Computed values

Compound	Symmetry	Case	Method	Result
HfCoGe	Pnma	biaxially strained by -2.4% in the (001) plane	r2SCAN	longest center-to-vertex distance in the Co coordination polyhedron 2.483 angstrom; strain component in the direction normal to (001) 2.368 %
Ag2GeSiTe4	Fmm2	+1% uniaxial strain along [001]	mBEEF	theoretical min. direct gap 0.285 eV
NiAuAgSn2	P3m1	-	r2SCAN	theoretical bandgap energy 0.00 eV
V2FeNi3	P4/mmm	with the lattice vectors of Mn2FeNi3	r2SCAN	total magnetic moment per atom 0.58 μB per atom